Simulation summary

TiNbCN [P4/mmm] was studied in MACE-MPA-0 (machine-learned potential), where its formation energy equals -1.04 eV/atom.
Within PET-OMAD-S (machine-learned potential), HfZr2N3 [I4/mmm] is found to have a formation energy of -1.97 eV/atom.
TiAgAl2 [P4/mmm] was studied in DFT (PBEsol), where its formation energy equals -0.33 eV/atom.
HfZr2TiN4 [I-4m2] was studied in DFT (PBE) (remark: doubtful: it includes the strain energy of another functional's geometry), where its formation energy equals -1.71 eV/atom.
Ru2CuAl [Pmm2] was studied in MACE-MPA-0 (machine-learned potential), where its formation energy equals -0.09 eV/atom.
Within DFT (PBE), ordered Na0.5Li2.5Sb [P3m1] is found to have a formation energy of -0.59 eV/atom.
RhCuAl2 [Fm-3m] was studied in DFT (PBEsol), where its formation energy equals -0.63 eV/atom.
Ta2VN3 [P-6] was studied in rVV10, where its formation energy equals -1.11 eV/atom.